DFT results

BaCuGe2 (No. 166) by PET-OMat-S (machine-learned potential) => formation energy -0.33 eV/atom
Pt2Pd2Mg (Immm) by rev-vdW-DF2 (remark: doubtful: it includes the strain energy of another functional's geometry) => formation energy -0.32 eV/atom